DFT results

| compound | case | theory | remark | result |
|---|---|---|---|---|
| GaN(0001) with three Cl for every four top Ga atoms | etch step *GaCl + HCl(g) → *GaCl-Cl + H (on 1 N), where Cl is shared with Ga and Ga (HCl splitting its H-Cl bond), initial bond lengths at one Ga site: Ga–N 1.94, 1.95, 1.97 Å, Ga–Cl 2.17 Å, cell area 1.05 nm² | r2SCAN+rVV10 | not checked against measurements; a higher saddle may lie on the way; a lower path may exist; the polar slab has an unscreened field; the saddle covers only a later part of the step; the saddle covers only part of the step | E$_{b}$,rev 1.05 eV |
| (111)-oriented germanium in which every top surface atom carries one H atom | etch step (*Ge)Ge(OH)3 + H2O(g) + NH3(g) → *GeH + Ge(OH)4(g) + NH3(g) (H2O breaking the last Ge-Ge back bond, with NH3 as the proton's relay; once the site has reacted with 2 H2O), A$_{cell}$ = 1.25 nm² | RPBE//r2SCAN+rVV10 | r2SCAN+rVV10 missed its lab check on barriers; may include the relief of strain in an etched pit | E(TS) − E(adsorbed products) 0.89 eV |
| Si(100)-(2×1):F with one F per dimer atom | etch step F(g) → F (on the site's own Si), with the surface's Si-Si parted (the first reaction of F• near the Si-Si dimer bond of (*Si)2(*SiF)SiF; biaxially strained by -2%), A$_{cell}$ = 1.14 nm² | HSE06-D3(BJ)//r2SCAN+rVV10 with a ωB97M-V cluster correction | r2SCAN+rVV10 missed its lab check on barriers; a barrierless path may exist; another bond may react more easily; semilocal DFT tends to lower or remove radicals' barriers; the etchant has already bound at the start; the saddle covers only part of the step; the saddle may be that of another motion | E$_{a}$ (reverse) 0.78 eV |
| SiO$_{2}$(101) (α-cristobalite, 4.9 single silanols/nm²) | reaction O-SiH2(NHtBu)* + iPrOH → O-SiH2(OiPr)* + tBuNH2 (co-reactant's ligand exchange; following O-H* + SiH2(NHtBu)2 → O-SiH2(NHtBu)* + tBuNH2; the grafted Si is bonded to one O of the surface), A$_{cell}$ = 1.63 nm² | HSE06-D3(BJ)//r2SCAN+rVV10 | r2SCAN+rVV10 missed its lab check on barriers; a higher saddle may lie on the way; the by-product is still bonded | E(TS) − E(adsorbed products) 0.19 eV |